Simulation summary

IGZO (InGaZnO4), O primary knock-on atom (PKA), layered Ga/Zn-ordered structure (b < a < c), 1 Ga + 3 In bonded neighbours, 182-atom box, T = 0 K, kick [-1 0.49 -0.37], 60° off the nearest bond direction, miss distance 0.8 Å to the Zn atom 3.7 Å ahead, single 20.6 eV run; r2SCAN molecular dynamics (remark: may be off, as a trajectory didn't conserve energy well); d_min(In–In) reached in the cell: 3.06 Å; closest approach between any indium atom and any oxygen atom in the cell: 1.84 Å; closest approach between any indium atom and any zinc atom in the cell: 3.02 Å; d_min(O–O) reached in the cell: 1.28 Å; closest approach between any oxygen atom and any zinc atom in the cell: 1.35 Å; d_min(Zn–Zn) reached in the cell: 2.44 Å